Relaxed structures from a DFT study of Ge on Si's site next to interstitial O in SiO2 (P3221)

They can include metastable forms and reference structures, such as a clean host or a free molecule. Learned potentials proposed many of the starting structures, and made any amorphous part.

A periodic cell (GeO97Si47, charge -2), relaxed in DD-r2SCAN (41.7% exact exchange):
145
Lattice="-12.2604 4.2471 0 -2.4521 -12.7414 0 7.3562 4.2471 10.7833" pbc="T T T"
Si -8.542 -6.247 0.049
Si -10.968 -1.96 0.004
Si -8.675 2.304 0.032
Si -6.204 -10.581 0.145
O -3.327 -10.518 0.102
Ge -13.76 -6.231 0.139
Si -6.087 -1.975 0.054
O -11.953 -6.127 0.452
O -2.185 -5.968 0.666
O -7.102 -5.938 0.685
O -9.532 -1.72 0.668
O -4.66 -1.724 0.715
O -5.158 1.596 0.694
O -12.053 2.474 0.677
O -7.399 2.724 0.878
O -4.646 -6.706 1.062
O -2.222 -2.556 1.055
O -9.68 1.635 1.079
O -9.543 -6.704 1.199
O -7.102 -2.466 1.191
O -11.981 -2.395 1.157
O -5.29 -10.556 1.408
Si -3.591 -10.729 1.717
Si -11.075 -6.494 1.699
Si -6.266 1.997 1.735
O -1.844 -10.848 1.824
Si -6.056 -6.471 1.771
Si -1.179 -6.493 1.796
Si -8.557 -2.262 1.815
Si -3.591 -2.225 1.797
Si -11.052 1.973 1.809
O -1.657 -7.87 2.411
O -6.601 -7.813 2.422
O -9.091 -3.647 2.392
O -6.811 0.65 2.409
O -11.509 -7.836 2.469
O -4.101 -3.581 2.469
O 0.681 -3.626 2.475
O -1.395 0.563 2.522
O -11.01 -5.34 2.841
O -3.664 -9.512 2.869
O -5.903 -5.384 2.937
O 1.382 -1.168 2.94
O -3.395 -1.107 2.91
O -5.814 2.99 2.898
O -1.121 -5.41 2.981
O -8.499 -1.208 3.019
Si -2.61 -8.545 3.517
Si -10.016 -4.312 3.524
Si -7.439 -8.558 3.551
Si -5 -4.254 3.603
Si -0.19 -4.293 3.633
Si -7.58 -0.044 3.617
Si -2.428 0.004 3.568
Si -9.976 4.237 3.578
O -3.384 1.105 4.238
O -8.444 -7.528 4.259
O -3.4 -7.342 4.253
O -10.845 -3.169 4.275
O -5.951 -3.152 4.256
O -1.1 -3.19 4.335
O -8.495 1.019 4.367
O 1.386 0.989 4.428
O -9.055 -5.02 4.593
O -1.688 -9.21 4.657
O -4.056 -4.874 4.735
O 0.785 -4.935 4.726
O -6.528 -0.656 4.657
O -8.988 3.552 4.651
O -4.013 3.61 4.68
O -1.644 -0.694 4.796
Si -8.532 -6.339 5.322
Si -3.518 2.243 5.337
Si 1.324 -6.282 5.396
Si -3.542 -6.244 5.389
Si -6.035 -2.001 5.364
Si -8.506 2.243 5.4
Si 1.301 2.238 5.404
Si -1.167 -2.053 5.461
O -7.081 -6.074 5.942
O -4.6 -1.771 6.018
O -7.037 2.509 5.972
O 2.748 2.55 6.023
O -2.147 -5.974 6.129
O 0.276 -1.855 6.118
O -9.51 -1.757 6.05
O -2.119 2.502 6.064
O -4.609 -6.722 6.484
O 0.304 -6.748 6.539
O -7.06 -2.459 6.494
O -4.579 1.791 6.453
O -7.082 6.02 6.512
O -2.186 -2.525 6.601
O 2.77 -2.393 6.6
O 0.33 1.857 6.628
Si -6.058 -6.478 7.108
Si -6.015 2.026 7.109
Si -1.103 -6.469 7.239
Si -8.468 -2.185 7.2
Si -3.633 -2.221 7.215
Si -1.128 2.068 7.237
Si 3.755 2.086 7.176
Si 1.329 -2.227 7.262
O -6.549 0.685 7.753
O -4.081 4.904 7.805
O -1.625 -7.828 7.899
O -8.97 -3.548 7.855
O -4.193 -3.526 7.929
O -1.621 0.713 7.92
O 3.213 0.749 7.869
O 0.892 -3.577 7.988
O -6.024 -5.326 8.2
O 3.909 -5.263 8.26
O -3.517 -1.023 8.257
O 1.382 -1.047 8.342
O -5.924 3.147 8.252
O -1.093 3.225 8.347
O 3.872 3.233 8.279
O -0.947 -5.36 8.378
Si -5.015 4.264 8.933
Si 2.36 -8.413 8.996
Si -5.22 -4.177 8.989
Si -2.594 0.033 9
Si -7.412 0.069 8.973
Si 2.313 0.069 9.002
Si -0.133 4.307 9.025
Si -0.046 -4.251 9.103
O -6.235 -3.155 9.597
O 3.884 -3.025 9.562
O -5.953 5.374 9.586
O 1.47 -7.3 9.678
O -1.025 -3.146 9.722
O -3.504 1.161 9.665
O 1.376 1.156 9.698
O -0.998 5.473 9.676
O -4.358 -4.888 10.139
O -1.695 -0.662 10.12
O 3.258 -0.577 10.118
O -6.388 -0.417 10.072
O -4.105 3.637 10.09
O 5.671 3.578 10.102
O 0.733 3.609 10.166
O 0.85 -4.883 10.259
Si 3.76 -1.966 10.742
Si 6.169 2.224 10.744

A periodic cell (GeO97Si47, charge -1, net moment 1 μB), relaxed in r2SCAN:
145
Lattice="-12.2978 4.2601 0 -2.4596 -12.7802 0 7.3787 4.2601 10.8319" pbc="T T T"
Si -8.52 -6.266 0.017
Si -3.597 -6.257 0
Si -8.563 2.255 0.009
Si -6.106 -2.058 0.052
O -11.996 2.689 0.54
O -4.606 -10.304 0.613
O -11.979 -6.038 0.617
O -2.144 -6 0.633
O -9.52 -1.776 0.624
O -7.067 -6.022 0.673
O -4.661 -1.788 0.707
O -7.106 2.479 0.667
O -2.147 -11.034 1.134
O -11.993 -2.497 1.13
O -2.16 -2.409 1.138
O -9.599 1.781 1.145
O -9.53 -6.779 1.17
O -4.6 -6.774 1.159
O -7.103 -2.653 1.176
O -4.614 1.793 1.166
Si -11.093 2.035 1.725
Si -3.604 -10.791 1.783
Si -11 -6.552 1.797
Si -6.046 -6.52 1.823
Si -1.135 -6.486 1.81
Si -8.55 -2.303 1.808
Si -3.596 -2.242 1.837
Si -6.072 2.01 1.816
O 0.5 -3.575 2.171
O -11.543 -7.943 2.408
O -1.672 -7.893 2.41
O -6.577 -7.897 2.47
O -9.147 -3.639 2.473
O -4.059 -3.64 2.497
O -6.536 0.615 2.468
O -1.67 0.62 2.45
O -3.537 -9.659 2.931
O -8.387 -1.159 2.929
O -10.956 -5.46 2.978
O -5.938 -5.407 2.987
O -1.073 -5.396 2.975
O 1.33 -1.172 2.955
O -3.547 -1.118 2.999
O -6.012 3.142 2.97
Si -7.54 -8.495 3.622
Si -2.596 -8.515 3.574
Si -10.101 -4.251 3.632
Si -0.09 -4.234 3.608
Si -7.494 -0.012 3.609
Si -2.609 0.032 3.63
Si -10.024 4.229 3.578
Si -4.997 -4.274 3.65
O 1.474 -4.743 4.036
O -1 -2.914 4.061
O -3.547 -7.391 4.228
O -8.478 -7.337 4.239
O -11.124 -3.179 4.224
O 1.34 1.123 4.215
O -8.406 1.157 4.232
O -3.554 1.198 4.232
O -5.955 -3.145 4.291
O -1.676 -9.151 4.74
O -9.081 3.633 4.749
O -4.067 -4.903 4.815
O -9.13 -4.849 4.788
O -6.573 -0.634 4.78
O -1.704 -0.541 4.837
O -4.165 3.675 4.807
O -0.137 -4.843 5.303
Si -3.597 -6.32 5.44
Si -8.567 -6.22 5.409
Ge 1.184 -6.09 5.367
Si -6.065 -2.013 5.44
Si -1.135 -1.975 5.351
Si 1.293 2.244 5.378
Si -8.54 2.259 5.398
Si -3.63 2.284 5.425
O -7.106 -5.968 6.043
O -9.488 -1.64 6.022
O 2.76 2.449 6.008
O -4.614 -1.747 6.087
O 0.295 -1.728 6.066
O -7.095 2.532 6.067
O -2.175 2.51 6.08
O -2.177 -6.211 6.164
O -4.675 -6.816 6.537
O -2.149 -2.551 6.485
O -7.082 -2.505 6.592
O 2.751 -2.508 6.556
O -4.636 1.769 6.581
O 0.295 1.768 6.558
O -7.08 6.025 6.585
O 0.382 -6.917 6.752
Si -6.11 -6.517 7.193
Si -3.571 -2.292 7.193
Si 1.297 -2.258 7.211
Si -8.565 -2.231 7.19
Si -6.097 2.008 7.223
Si -1.154 1.996 7.224
Si 3.745 1.996 7.2
Si -1.093 -6.61 7.302
O 3.176 -7.879 7.798
O -4.108 -3.672 7.834
O -6.615 0.613 7.842
O -4.207 4.889 7.823
O 0.796 -3.633 7.878
O -1.65 0.601 7.862
O 3.249 0.609 7.858
O -1.615 -7.969 8.009
O 3.768 3.128 8.35
O -5.995 -5.411 8.365
O -1.086 -5.416 8.411
O 3.832 -5.425 8.411
O -3.47 -1.196 8.38
O 1.38 -1.144 8.383
O -6.034 3.11 8.404
O -1.091 3.094 8.406
Si 2.244 -8.49 8.961
Si -5.053 -4.268 9.001
Si -0.148 -4.262 9.024
Si -7.531 -0.008 9.022
Si -2.58 -0.02 9.028
Si 2.314 -0.001 9.024
Si -5.087 4.262 9.024
Si -0.17 4.221 9.101
O -5.985 -3.11 9.628
O 1.32 -7.363 9.653
O -1.078 -3.11 9.672
O 3.842 -3.114 9.665
O -3.534 1.117 9.655
O 1.384 1.151 9.66
O -6.001 5.405 9.693
O -1.12 5.384 9.687
O -4.098 3.63 10.13
O 5.655 3.67 10.106
O -4.122 -4.877 10.172
O 0.797 -4.851 10.2
O -6.576 -0.614 10.178
O -1.652 -0.614 10.213
O 3.239 -0.616 10.197
O 0.685 3.591 10.319
Si 1.301 -6.249 10.82
Si -6.061 -2.007 10.806
Si -3.602 2.254 10.81
Si 6.217 2.329 10.795
